First-principles data

At the one-shot HSE06 on r2SCAN+rVV10 orbitals and geometries level, a free-standing (101) film of 8 cation layers cut from polar orthorhombic (Pca21) Hf0.5Zr0.5O2 (polar axis c, Hf and Zr in alternate planes, with 3 HF taken up on each face per 37 Å² cell) (remark: not checked against measurements; includes the effect of the field from its faces' net charge; the bare film is only metastable; it may have no barrier to the lower form; only metastable) shows a ΔE_ads per HF vs. the bare slab (exothermic if negative) of -1.883 eV.